Crystal; Symmetry; Case; Theory; Result
orthorhombic Al3 Nb1 Ru4; Cmmm; +0.8% (100) biaxial strain; DFT-PBEsol; volume 13.9 Å³ per atom
Ti4AlN3 MAX phase; -; biaxially strained by +2.4% in the (0001) plane, cell otherwise fixed; MACE-MPA-0 (machine-learned potential); "energy relative to the unstrained cell 18.17 meV/atom; mean in-plane stress, positive in tension 10.11 GPa"
tetragonal Nb4 W1; I4/m; -; DFT-PBEsol; volume 17.1 Å³ per atom
tetragonal S4 Sn1 Zr1; P-4m2; -2% uniaxial deformation along [001]; hybrid DFT (HSE06); "lattice constant a 7.402 Å; lattice constant c 10.29 Å; density 3.985 g/cm³; mean distance to the nearest neighbour 2.551 Å; shortest distance from S to its first shell of neighbours 2.536 Å; longest distance from S to its first shell of neighbours 2.602 Å"
O1-NiO2; P-3m1; -1.5% uniaxial deformation along [0001]; LAK; calculated band gap 1.61 eV
rhombohedral F6 K1 Ru1; R-3; -; DFT (LDA); "hole mass (harmonic mean over directions) 5.062 m_e; largest spin moment on one atom 2.018 μB"
Ir3Co5; Pmm2; -; DFT (r2SCAN); net magnetic moment 1.31 μB per atom
trigonal Cu1 O6 Sr1 Te1; P-31c; +2.4% (0001) biaxial strain; DFT-PBEsol; volume 13.8 Å³ per atom
Hf2ZrNi4Si4; Immm; -; optB86b-vdW; density of states within about 0.4 eV of the Fermi level 0.379 states/eV per atom
rhombohedral Br2 Cl2 K1 Y1; R3m; -; DFT (r2SCAN); "density 3.253 g/cm³; mean distance to the nearest neighbour 2.868 Å; lattice constant a 5.062 Å; lattice constant c 24.75 Å; mean distance from the K site to its 8 nearest neighbours 3.324 Å"
tetragonal Co2 Fe1 Pd1; P4/mmm; -; MACE-MPA-0 (machine-learned potential); volume 12.5 Å³ per atom
tetragonal Au1 Nb1; P4/mmm; -; hybrid DFT (HSE06); lowest optical phonon at the zone centre (negative if imaginary) 133.7 cm⁻¹
GaAlSe3; Cmc21; -1% uniaxial strain along [001]; rev-vdW-DF2; mean electron effective mass 0.13 electron masses
CS2; R-3c; at 1 GPa; HSE06+D3; "onset of strong absorption (10 per μm) 4.053 eV; reflectance at 589 nm 13.68 %; refractive index at 589 nm 2.174; extinction coefficient at 589 nm 0.000; refractive index at 193 nm 0.116; extinction coefficient at 193 nm 0.967"
trigonal ordered Si0.5Ge0.5; P3m1; -; evGW@r2SCAN; calculated smallest direct gap 1.536 eV
CrAgTe4; P2/m; -; DFT-PBEsol; mean distance from the Ag site to its 4 nearest neighbours 2.724 Å